Calculated properties

| Crystal | Symmetry | Method | Calculated smallest direct gap [eV] |
|---|---|---|---|
| SiGeS4 | P21 | HSE06@PBE | 2.951 |